- TiIrZn2 in I4/mmm: DFT (r2SCAN) average volume per atom 14.0 Å³/atom
- Zr3TlS in Cmcm: DFT (r2SCAN) average volume per atom 21.2 Å³/atom